Computed values

| Crystal | Case | Theory | Remark | ²H C_Q [MHz] | EFG asymmetry parameter η |
|---|---|---|---|---|---|
| InGaZnO4 in the amorphous phase | H atom (of a hydroxyl; nearest O at 0.975 and 2.26 Å; its O has Ga at 1.98 Å (which has 5 O), In at 2.21 Å (5 O), In at 2.54 Å (6 O)) at interstitial H (charge +1; as a hydroxyl; nearest metals Ga at 2.5 Å, In at 2.7 Å, In at 2.8 Å, Ga at 3.1 Å and In at 3.1 Å) | LAK on r²SCAN geometries | such values missed their lab check, which had only other elements; a learned potential made the glass | 0.270 | 0.03 |